Simulation summary

Pd6Ni in C2/m, #12
functional: r²SCAN
remark: doubtful
DOS near EF (about ±0.2 eV): 1.073 states/eV per atom
spin polarisation of the electronic states near the Fermi level: -54.99 %

CsTmO2 in R-3m
functional: AM05+U
magnetization M: 0.50 μB/atom

CrAu4Mg3 in I4/mmm, #139
functional: PBEsol
remark: not the ground state
E_f: -0.37 eV/atom

LaBi in P4/mmm, #123
functional: PBEsol
DOS near EF (about ±0.2 eV): 0.484 states/eV per atom
GH: 14.12 GPa
VRH-averaged elastic modulus E: 39.15 GPa
C11: 108.4 GPa
C12: 36.37 GPa
C13: 31.39 GPa